compound, case, theory, remark, result
clean (110) facet of W, "reaction AlMe2(OiPr) → AlMe(OiPr)* + Me* (AlMe2(OiPr) = isopropoxodimethylaluminium) at a full inhibitor layer of acetylacetone (enol) (bound by Hacac → C5H7O2* + ½ H2; 2.7 per nm²), 1.48 nm² cell", optB88-vdW//r2SCAN+rVV10, not checked against measurements, "reaction energy with the products still adsorbed, referenced to the separated reactants 0.25 eV"
clean (0001) facet of Ru, "reaction [C5H14NSi]* + HfCp(OMe)3 → OMe* + [C5H14NSi]Hf(C5H5)(OMe)2* (HfCp(OMe)3 = (cyclopentadienyl)trimethoxohafnium) at a full inhibitor layer of (dimethylamino)trimethylsilane (bound by SiMe3(NMe2) → SiC5H14N* + ½ H2; 1.9 per nm²), 1.57 nm² cell", rev-vdW-DF2//r2SCAN+rVV10, not checked against measurements, "reaction energy with the products still adsorbed, referenced to the separated reactants 0.86 eV"
otherwise H-covered 2×1 Si(001) under an in-plane strain of −3.0%, "reaction Cl* + H* → HCl(g) (recombinative desorption) at neighbouring atoms of two dimers in one row (Si-Cl and Si-H), 2.22 nm² cell", RPBE//r2SCAN+rVV10, "not checked against measurements; a state with two lone dangling bonds may have a lower, spin-polarized form", reaction energy to the separated products 2.78 eV; pre-desorption reaction energy (to adsorbed products) 2.80 eV; desorption energy of the gaseous product -0.02 eV
reaction MoO(PhMe)* → Mo(PhMe)* + O* on Mo(110), -, RPBE//rev-vdW-DF2, this method puts whole depositions too far uphill, "surface reaction energy ΔE, each adsorbate in its own cell -0.15 eV"
fluorinated monoclinic HfO₂(-111) surface at a F coverage of 18.3 nm⁻², "ligand transfer F* + AlCl(CH3)2 → CH3* + AlFCl(CH3), which hands CH3 to a top Hf atom (originally bonded to 5 F and 3 O; already with 1 CH3 in place of as many F), 1.31 nm² cell", ωB97M-V//r2SCAN+rVV10, "not checked against measurements; a surface atom is also pulled from its site; the product has a lower form; the starting surface has a lower form; the surface is metastable, as it has a lower form", reaction energy ΔE = E(separated products) − E(separated reactants) 1.32 eV; product desorption energy 2.30 eV
reaction Al(N(CH3)2)2(EtCp)* → Al(N(CH3)2)2* + (EtCp)* on Al-terminated RuAl(100), -, optB88-vdW//rev-vdW-DF2, this method puts whole depositions too far uphill, "surface reaction energy ΔE, each adsorbate in its own cell 0.24 eV"
amorphous Al₂O₃ with 7.2 OH/nm², "reaction O-H* + AlMe2(OiPr) → O-AlMe2* + iPrOH (AlMe2(OiPr) = isopropoxodimethylaluminium) at a full inhibitor layer of (dimethylamino)trimethylsilane (bound by SiMe3(NMe2) + H* → SiC3H9* + C2H7N; 2.7 per nm²), 1.11 nm² cell", ωB97M-V//r2SCAN+rVV10, not checked against measurements; one patch of a glass that a learned potential made; the slab has a lower form, "reaction energy with the products still adsorbed, referenced to the separated reactants -1.47 eV; net reaction energy with reactants and products at infinite separation -0.41 eV"
the reaction CH3CH2OH* → CH2CH2OH* + H* on Ir(111) precovered with 11.6 F per nm², 1.03 nm² cell, rev-vdW-DF2, not checked against measurements, "surface reaction energy ΔE, each adsorbate in its own cell -0.12 eV"
"reaction of adsorbed H₂O with adsorbed I to give adsorbed HI and adsorbed OH on Ni-terminated δ-Ni₂Si(100), indexed with b < a < c", -, r2SCAN+rVV10//rev-vdW-DF2, not checked against measurements, "surface reaction energy ΔE, each adsorbate in its own cell 1.29 eV"
reaction RhCp(CO)2* → Rh(CO)2* + (Cp)* on Rh(211), -, r2SCAN+rVV10//rev-vdW-DF2, this method puts whole depositions too far uphill; a bond is so stretched that an adsorbate may be little more than its pieces; the slab's lower magnetic state isn't used, "surface reaction energy ΔE, each adsorbate in its own cell -0.19 eV"
the reaction Ni(CH3CH(CH2)CH3)(tmeda)Cl* → Ni(tmeda)Cl* + CH3CH(CH2)CH3* on Al/Ni-terminated NiAl(110), tmeda: tetramethylethylenediamine, rev-vdW-DF2, this method puts whole depositions too far uphill, "surface reaction energy ΔE, each adsorbate in its own cell -0.83 eV"
the reaction AlI* → Al* + I* on Al/Ir-terminated IrAl(110), -, optB88-vdW//rev-vdW-DF2, this method puts whole depositions too far uphill, "surface reaction energy ΔE, each adsorbate in its own cell 0.33 eV"
"TiN (100), bare", "reaction [C2H2N3]* + MoO2Cl2 → Cl* + [C2H2N3]MoO2Cl* at a full inhibitor layer of 1,2,4-triazole (bound by triazole → C2H2N3* + ½ H2; 5.6 per nm²), less one molecule per cell,, 1.78 nm² cell", optB88-vdW//r2SCAN+rVV10, not checked against measurements; in the adsorbed product the ligand only bridges to the surface, "reaction energy with the products still adsorbed, referenced to the separated reactants -2.22 eV"
dissociation of adsorbed CH₃CH₂CH₂ into adsorbed CH₃CHCH₂ and H on Co(0001), -, rev-vdW-DF2, not checked against measurements, "surface reaction energy ΔE, each adsorbate in its own cell -0.35 eV"
clean (111) facet of Cu, "reaction EtOH → C2H5O* + H* (by C-H scission; EtOH = ethanol), 0.88 nm² cell", rev-vdW-DF2//r2SCAN+rVV10, not checked against measurements, "ΔEr for forming the adsorbed products from the non-interacting reactants, with the surface annealed 0.48 eV"
amorphous SiO₂ with 4.1 OH/nm², "reaction O-H* + Si3H8 → O-SiH2(SiH3)* + SiH4, 1.45 nm² cell", optB88-vdW//r2SCAN+rVV10, not checked against measurements; one patch of a glass that a learned potential made; the slab has a lower form, "reaction energy with the products still adsorbed, referenced to the separated reactants -1.45 eV; net reaction energy with reactants and products at infinite separation -1.27 eV; desorption energy of the gaseous by-product 0.18 eV"
reaction Mo(N(CH3)2)4(NH)* → Mo(N(CH3)2)4* + NH* on Mo/N-terminated β-Mo2N(001), -, RPBE//rev-vdW-DF2, this method puts whole depositions too far uphill, "surface reaction energy ΔE, each adsorbate in its own cell 0.20 eV"
the reaction TaF* + H* → Ta* + HF* on Si-terminated TaSi2(10-12), -, r2SCAN+rVV10//rev-vdW-DF2, this method puts whole depositions too far uphill, "surface reaction energy ΔE, each adsorbate in its own cell 2.93 eV"
dissociation of adsorbed SiI₂CH₃ into adsorbed CH₃ and SiI₂ on Si-terminated hexagonal MoSi₂(10-11), -, optB88-vdW//rev-vdW-DF2, not checked against measurements; the surface itself rearranges, "surface reaction energy ΔE, each adsorbate in its own cell -0.33 eV"
SiCl₃N(CH₃)₂(ads) → N(CH₃)₂(ads) + SiCl₃(ads) on CoSi₂(111) with Si termination, -, optB88-vdW//rev-vdW-DF2, not checked against measurements, "surface reaction energy ΔE, each adsorbate in its own cell -0.64 eV"
reaction Ti(CH3CH(CH3)O)(CH3C(CH3)O)* → Ti(CH3CH(CH3)O)* + CH3C(CH3)O* on Si/Ti-terminated C54-TiSi2(131) (axes a < b < c), -, RPBE//rev-vdW-DF2, this method puts whole depositions too far uphill, "surface reaction energy ΔE, each adsorbate in its own cell 1.08 eV"